Calculated properties

Crystal, Method, Surface energy γ [J/m2]
pyrochlore Lu2V2O7(211) surface, r²SCAN+U, 1.48
Heusler DyPd2Sn(331) surface, r2SCAN, 1.22